Calculated properties

PBEsol gives a neutral aluminum-on-phosphorus antisite defect (site 5 of 6) in AlIn6P6Sb (R3m, #160) (42-atom simulation cell) (remark: doubtful: it relaxed to a cell whose proportions differ from the given one's by over 8%) a net spin moment of the cell of 1.111 μB and a largest spin moment on one atom of 0.166 μB.
r²SCAN gives nickel replacing cobalt (site 1 of 2) in Co6FeGe (P-6m2, #187) (site fraction 1/18) a net spin moment of the cell of 37.49 μB and a largest spin moment on one atom of 2.986 μB.
PBEsol predicts that antimony replacing lead (site 7 of 9) in Pb5Ge3O11 (P3, #143) (site fraction 1/15) (remark: doubtful) has a net spin moment of the cell of 0.500 μB and a largest spin moment on one atom of 0.006 μB.
mBJ predicts that zirconium replacing yttrium in InYGeS4 (P21, #4) (site fraction 1/4) has a net spin moment of the cell of 1 μB and a largest spin moment on one atom of 0.571 μB.
r²SCAN predicts that lead replacing yttrium in Y2CaO4 (Fd-3m, #227) (site fraction 1/16) has a net spin moment of the cell of 1 μB and a largest spin moment on one atom of 0.200 μB.
HSE06 predicts that a neutral vacancy on the tellurium sublattice (next to 2 Ti and 1 Zr) in a sheet of MoZrTi2Te8 (24-atom simulation cell) (remark: not the ground state) has a net spin moment of the cell of 5.949 μB and a largest spin moment on one atom of 2.257 μB.
r²SCAN predicts that a neutral aluminum-on-antimony antisite defect in Al4PAsSb2 (Amm2, #38) (48-atom simulation cell) has a net spin moment of the cell of 2 μB and a largest spin moment on one atom of 0.164 μB.
r²SCAN predicts that nitrogen replacing oxygen (site 2 of 9) in US2O9 (P-1, #2) (5.56% N substitution) has a net spin moment of the cell of 1 μB and a largest spin moment on one atom of 0.495 μB.
r²SCAN gives cadmium replacing thallium (3-fold site) in NbTl3O4 (Imm2, #44) (site fraction 1/12) a net spin moment of the cell of 1 μB and a largest spin moment on one atom of 0.127 μB.
r²SCAN gives a neutral Rh-on-Cd antisite in CdRh2O4 (Fd-3m) (28-atom cell) a net spin moment of the cell of 3 μB and a largest spin moment on one atom of 2.026 μB.
DD-RSH-CAM predicts that As substituting for S (4-fold site) in BiSbOS2 (Cmme) (1 in 12) (remark: doubtful) has a net spin moment of the cell of 1 μB.
OFR2 predicts that cobalt replacing tin in chalcopyrite SnZnAs2 (I-42d, #122) (site fraction 1/10) has a net spin moment of the cell of 1 μB and a largest spin moment on one atom of 0.975 μB.
HSE06 gives In substituting for Pb (next to 6 Se) in Pb5S2Se3 (C2/m) (1 in 15) (remark: doubtful) a net spin moment of the cell of 0.000 μB and a largest spin moment on one atom of 0.000 μB.
r²SCAN gives a neutral vacancy on the chlorine sublattice in MnK4Cl6 (Im-3m, #229) (44-atom simulation cell) a net spin moment of the cell of 19 μB and a largest spin moment on one atom of 4.573 μB.
r2SCAN+rVV10 gives a substitutional chromium dopant in BC8 Si (site fraction 1/64) (remark: doubtful: the moment doesn't fit the electron count, so bands are partly filled on this k-mesh) a net spin moment of the cell of 2.5 μB and a largest spin moment on one atom of 2.809 μB.
LDA predicts that a neutral gallium-on-arsenic antisite defect in AlGaPAs (Pmm2, #25) (32-atom simulation cell) (remark: doubtful) has a net spin moment of the cell of 0.077 μB.